Simulation summary

Calculations on CuHg [R-3m] with r2SCAN yield a cell parameter a of 4.503 Å, a unit-cell parameter c of 5.517 Å, a density of 13.59 g/cc, an average nearest-neighbor distance ⟨d_NN⟩ of 2.757 Å and an average nearest-neighbor distance around Hg (CN = 8) of 2.758 Å. Calculations on AgAlTe2 [Pmn21] with r2SCAN (remark: without LO-TO splitting) yield a highest optical phonon frequency at Γ of 359 1/cm. Calculations on SnIn2Sb [R3m] with PBEsol yield a lowest zone-centre optic mode frequency (negative when imaginary) of 57.93 1/cm. With rSCAN, we obtain for NiZrP [P-6m2] a DOS within ~0.2 eV of E_F of 0.574 states/eV per atom and an avg. Fermi velocity v_F of 4.008 10⁵ m/s. With optPBE-vdW, we obtain for InPtMg [F-43m] a lowest zone-centre optic mode frequency (negative when imaginary) of 132.8 1/cm. Calculations on ordered BeZn0.5Hg0.5S2 [P-42m] (+1% biaxial strain in the (001) plane) with PET-OMAD-S (machine-learned potential) (remark: without LO-TO splitting) yield a highest optical phonon frequency at Γ of 533 1/cm. As measured, unstrained SrCl2 (Fm-3m) has a band gap of 7.5 eV. With HSE06@PBE, we obtain for fluorite-type strontium chloride (-4.5% biaxial strain in the (001) plane, other dimensions held) a calculated smallest direct gap of 6.622 eV. With r2SCAN, we obtain for Ga2CuAgS2Te2 [C2] a lowest zone-centre optic mode frequency (negative when imaginary) of 33.42 1/cm.